Simulation summary

crystal; symmetry; case; experiment; functional; remark; result
lautite (CuAsS); -; (010)-oriented surface, 5.6 Å thin film; -; rSCAN; -; computed band gap 1.08 eV
AlN; F-43m; (110) surface, 7.7 Å film; bulk AlN (zincblende, F-43m): band gap = 5.4 eV (indirect); HSE06@PBE; -; computed band gap 3.61 eV
wurtzite zinc(II) selenide; P6₃mc; -; ZnSe (F-43m): formation enthalpy = -163 kJ/mol (298 K); DFT-PBE; -; formation energy -0.71 eV atom⁻¹
copper chromium disulfide (CuCrS₂); R3m; (112̄0)-oriented surface, 7.0 Å thin film; -; DFT-PBE; -; specific surface energy 0.59 J m⁻²
Ta₆C₅Si; C2/m; -; -; PET-OMAD-S (machine-learned potential); without LO-TO splitting; highest phonon wavenumber at q = 0 (without LO–TO splitting) 676 cm^-1
ordered Mg₀.₅Cd₀.₅S; R3m; Br_S (next to 1 Cd and 3 Mg), site fraction 1/14; -; PET-OMat-S (machine-learned potential); -; substitution energy 0.64 eV
aluminium oxide (Al₂O₃); R3m; (112̄0)-oriented surface, 6.0 Å thin film; Al2O3 (phase not stated): mean surface energy = 0.905 J/m² (face); rigid-ion Morse (force field); -; specific surface energy 2.31 J m⁻²
Ag2Au3In5; Pm; -; -; DFT-r2SCAN; -; formation energy -0.14 eV atom⁻¹